DFT results

* a-Al2O3 with OH coverage of 7.2 nm⁻², surface Al atom (bonded to 5 O, and to O of the adsorbate; 2.0 Å below the adsorbate-free surface's top heavy atom) beside intact adsorbed hexafluoroacetylacetone (enol), adsorbed at an areal density of 0.90/nm²: r2SCAN ΔSCF on r2SCAN+rVV10 geometries (remark: its lab check passed, but had no case like this; one small patch, and a learned potential made the glass; the surface is metastable, as it has a lower form) ΔBE(Al 2p3/2) vs. the substrate peak 0.75 eV, initial-state term of ΔEB(Al 2p3/2) relative to the substrate line 0.68 eV, Al 2p3/2 XPS shift due to final-state effects, measured from the substrate's own peak 0.07 eV